wurtzite-derived Mg2PN3; PBEsol; formation energy: -1.08 eV atom⁻¹